Crystal  Space group  Case  Functional  Remark  Isotropic component of the ¹⁷⁷Hf hyperfine tensor [MHz]  Dipolar ¹⁷⁷Hf hyperfine coupling constant T (A∥ = a_iso + 2T) [MHz]
polar orthorhombic HfO2  Pca21, no. 29  pair made of a F-on-O substitution and a Ti-on-Hf substitution (F_O–Ti_Hf), charge -1, spin 1, on the O site with 3 Hf at a mean 2.10 Å, about C1 symmetry, nucleus: Hf with 7 O at 2.06 to 2.22 Å, 3.37 Å from the atom with the most spin  HSE06  hardly checked against measurements for such a metal; the electron may be partly the host's own; the isotropic part lacks core polarization  4.19  -0.14